First-principles data

## polar orthorhombic HfO$_2$ (space group Pca2_1) with 12.5% of the cations replaced by V and 6.25% of the anions replaced by N, cell and ions relaxed to zero stress, single Hf$_{28}$V$_4$O$_{60}$N$_4$ SQS cell, single-domain state, 1 along the long axis, 3 along P measured from the fluorite phase
GGA-PBEsol results
remark: not checked against measurements
piezoelectric strain coefficient d$_{33}$: -3.4 pm/V
piezoelectric strain coefficient d$_{31}$: -9.5 pm/V
piezoelectric strain coefficient d$_{32}$: 0.1 pm/V
piezoelectric strain coefficient d$_{15}$: -10.4 pm/V
piezoelectric strain coefficient d$_{24}$: 7.5 pm/V
effective thin-film piezoelectric constant d33,f, clamped in plane, along c: -5.35 pm/V

## amorphous SiO$_2$ with free OH at a surface density of 1.4 groups/nm², one impact of a neutral 5 eV F atom, incident along the normal, aimed at a point 0.1 Å from the highest Si atom, on a line that passes 1.28 Å from O at the top and 1.96 Å from H 0.1 Å above the top, slab at 0 K, depths below the host's highest atom, negative above it
r2SCAN molecular dynamics results
remark: one trajectory, not a mean; a learned potential made the glass
projectile d$_{NN}$ (t = 85 fs): 1.49 Å
projectile d$_{NN}$ (t = 125.5 fs): 1.61 Å
projectile d$_{NN}$ (t = 184.7 fs): 1.57 Å
projectile d$_{NN}$ (t = 263.8 fs): 1.50 Å
projectile d$_{NN}$ (t = 304.3 fs): 1.49 Å
projectile d$_{NN}$ (t = 385.3 fs): 1.59 Å

## reaction Ir(C2H4)2(acac)* → Ir(CH3C(O)CC(CH3)O)(C2H4)2* + H* on Ir(111) precovered with 11.2 Al per nm², 1.61 nm² cell, acac: acetylacetonate
RPBE//rev-vdW-DF2 results
remark: the barrier may be too high, as the path starts above the reactants' lowest state; the surface itself rearranges; the search may have missed a lower arrangement of the layer; the clean surface's value is doubtful; it binds differently on the clean surface
TS energy shift, covered minus clean surface, gas-referenced: -0.29 eV

## the second intermediate in the aqueous cleavage of the Si-Si bond of SiH-Si at a corner of a ten-atom cage cut from silicon and capped with H, as on a (111) face (a cluster model of silicon) by water (helped by H3PO4), 3 further explicit waters, etchant at 1 mol/L, associative path; at this point: with the bond broken and a new group on the center
ωB97M-V/SMD//B3LYP-D4 results
IAO-derived charge of the silicon center: 0.68 e
leaving Si atom charge (IAO): -0.25 e
new-bond Si–O Wiberg index: 0.72

## clean α-Fe$_2$O$_3$(01$\bar{1}$2) surface, reaction Fe(OCH3)2* + CH3OH(g) → Fe(OCH3)3* + H* (on O) at a top Fe atom (originally bonded to 5 O), 1.35 nm² surface cell
RPBE//r2SCAN+rVV10 results
remark: not checked against measurements
reaction energy ΔE for taking up the ligand: 0.07 eV

## fluorite CoSi$_2$ Σ3 (112)[1$\bar{1}$0] symmetric tilt grain boundary with Mn replacing Si, segregant areal density 2.89 nm^-2
LDA results
magnetic moment of the Mn solute: 2.38 Bohr magnetons

## F/Au(100) (single adatom)
transition-state theory on PBEsol with r2SCAN+rVV10's prefactor results
remark: the same calculation in r2SCAN+rVV10 missed its lab check on barriers; only a scale, as the barrier is under 3 kT
surface-diffusion hop rate per path, lowest-barrier direction, 400 °C: 2.9e+11 s⁻¹

## elementary step Ru(acac)2(CO)$_2$(ads) → Ru(CH$_3$C(O)CHC(CH$_2$)O)(acac)(CO)$_2$(ads) + H(ads) on NH-precovered Ru(0001) (5.7 NH/nm²), 1.59 nm² cell, acac: acetylacetonate
harmonic transition-state theory on r2SCAN+rVV10//rev-vdW-DF2 results
remark: the same calculation in rev-vdW-DF2 missed its lab check on clean surfaces' barriers; may be too fast, as any rise to the separated fragments isn't counted
log10 k$_{fwd}$ (s⁻¹) at 200 °C: 13.0
log10 k$_{fwd}$ (s⁻¹) at 300 °C: 13.0
log10 k$_{fwd}$ (s⁻¹) at 400 °C: 13.0

## cubic GaAs in #216, As vacancy at the As-type core of the Frank partial of vacancy character, b = 1/3⟨111⟩, ξ = ⟨110⟩, SF plane (111), best core geometry from the search, supercell length 16.0 Å per defect along the line
r²SCAN results
remark: this method missed its lab check in Si; may include the metastable core's own relaxation
defect–dislocation binding energy for q = 0, positive for attraction: 3.11 eV

## HfZrO$_4$ in #7, magnesium incorporated on the hafnium sublattice adjacent to titanium incorporated on the hafnium sublattice (Mg$_{Hf}$–Ti$_{Hf}$), polar orthorhombic phase, Hf and Zr in alternate (001) planes, charge -1, spin 1/2, about C1 symmetry, nucleus: Hf with 7 O at 2.02 to 2.28 Å, 2.28 Å from the atom with the most spin
HSE results
remark: this charge is never the stable one
site spin magnetisation (Voronoi-cell integration): -0.011 electrons
p contribution to the site's PAW-sphere spin magnetisation: -0.001 electrons
integrated d spin density inside the atomic PAW sphere: -0.010 electrons

## slab of AlN(0001) passivated with OH on ¾ of its uppermost Al atoms and H$_2$O on the remaining ¼, at an added HF coverage of 6.0 per nm², 1.00 nm² surface cell
r2SCAN+rVV10 results
remark: a rebuilt layer, which a real surface needn't reach; the polar slab has an unscreened field; the starting surface has a lower form
broken back-bond count per simulation cell: 6

## amorphous In-Ga-Zn-O (In:Ga:Zn = 3:2:1), O atom (bonded to 2 In and 1 Ga; 3.98 Å from the defect) at interstitial H (charge +1; as a hydroxyl; nearest metals Zn at 2.3 Å, Ga at 2.4 Å, In at 2.6 Å, Ga at 3.0 Å and In at 3.0 Å)
HSE06 on r2SCAN geometries results
remark: such values missed their lab check; a learned potential made the glass
nuclear quadrupole coupling constant C_Q of ¹⁷O: 5.62 MHz